First-principles data

Q: What does r²SCAN give for a neutral As vacancy (next to 6 Rh and 3 Ti) in TiRhAs (space group P31m) (27-atom cell)?
A: The density of states within about 0.4 eV of the Fermi level is 0.721 states/eV per atom.

Task: estimate the SG4 result for the point defect V_N× (2-fold site) in monoclinic Al₂In₄N₃P₃ (space group Cm) (calculated in a cell of 36 atoms).
Answer: density of states within about 0.4 eV of the Fermi level 0.157 states/eV per atom

Task: estimate the HSE06 result for W substituting for Sc (site 2 of 2) in Sc4C2Bi (space group R-3m) (6.25% W).
Answer: density of states within about 0.4 eV of the Fermi level 0.457 states/eV per atom

Q: What does r²SCAN give for a substitutional vanadium impurity at the Al site in cubic AlRu₂Nb (space group Fm3̄m) (site fraction 1/8)?
A: The density of states within about 0.4 eV of the Fermi level is 0.132 states/eV per atom, the spin polarisation near the Fermi level is 37.45 %, the net spin moment of the cell is 1.775 μB and the largest spin moment on one atom is 1.413 μB.

Task: estimate the AM05 result for a neutral N interstitial in NbVB (space group I4/mmm) (30-atom cell).
Answer: density of states within about 0.4 eV of the Fermi level 0.410 states/eV per atom

Q: What does r²SCAN give for the point defect Mn_Ru in tetragonal RuNiBaGe₂ (space group I4̄m2) (site fraction 1/5)?
A: The density of states within about 0.4 eV of the Fermi level is 0.419 states/eV per atom.

Q: What does r2SCAN+SOC give for the point defect As_Zn× in trigonal ZnAuLaAs₂ (space group P3m1) (calculated in a cell of 45 atoms)?
A: The density of states within about 0.4 eV of the Fermi level is 0.162 states/eV per atom.

Q: What does optB86b-vdW give for the point defect Bi_W in tetragonal Cr₂WV (space group P4/mmm) (site fraction 1/8)?
A: The density of states within about 0.4 eV of the Fermi level is 0.775 states/eV per atom.